Computed values

Formula; Symmetry; System; Functional; Remark; Result
ZnLuAlSe4; I-4; 2 GPa; r2SCAN; -; theoretical minimum direct energy gap 2.464 eV
Zr2Cd3Ga; Fmmm; -; LDA; doubtful: it includes the strain energy of another functional's geometry; ΔEf -0.23 eV per atom
Ba3Nb2TiO9; P-3m1; -; r2SCAN; -; "length of lattice vector a 5.752 Å; cell length c 7.047 Å; density 6.495 g/cm3; average nearest-neighbour interatomic distance 2.197 Å; minimum distance from O to its nearest neighbors 2.021 Å; largest O–ligand distance in the first coordination shell 2.053 Å"
CaCuBi; Pnma; -; HSE06; doubtful: it includes the strain energy of another functional's geometry; ΔEf -0.60 eV per atom
ReSTe; F-43m; +3% equibiaxial strain in (111), other strain components zero; revM06; doubtful: the step to a band edge, which was taken from another method's bands, may not hold here; theoretical energy band gap 1.49 eV
HgGaF5; Immm; -; HSE06; -; theoretical minimum direct energy gap 4.072 eV
TaVMo; Imma; +2.4% shear strain between [010] and [001]; HSE06; -; "DOS near EF (about ±0.2 eV) 0.361 states/eV per atom; strain energy Es 2.535 meV/atom; tangential stress 2.152 GPa"
C10H8N2; P21/c; -; r2SCAN+rVV10; doubtful; hole conductivity effective mass (directional harmonic mean) 3.795 m_0
AgAu2CuIn2; P3m1; with the lattice vectors of NiAu2CuIn2; vdW-DF2; -; DOS near EF (about ±0.2 eV) 0.232 states/eV per atom
Co2PdNi9; P4/mmm; -; SevenNet-0 (machine-learned potential); -; "shear modulus (VRH average) 70.16 GPa; Young's modulus (Voigt–Reuss–Hill average) 190.0 GPa; C11 262.5 GPa; C12 195.2 GPa; C13 191.2 GPa; C33 270.8 GPa"
ZnHfO3; R-3c; -; r2SCAN; -; ΔEf -2.95 eV per atom
CoAl2; I4/mmm; with the lattice vectors of RuAl2; SCAN; -; magnetic moment per atom 0.33 μB per atom